formula	method	result
CuS2(100) (Pa-3) grown on Ni(100) (Fm-3m)	r2SCAN+rVV10	work of separation 2.82 J/m²; shortest distance across 2.14 Å; contact potential 0.11 eV
MoS2(0001) (R3m) grown on CdS(111)A (F-43m)	r2SCAN+rVV10	work of separation 0.36 J/m²; shortest distance across 3.18 Å; interface dipole -0.16 eV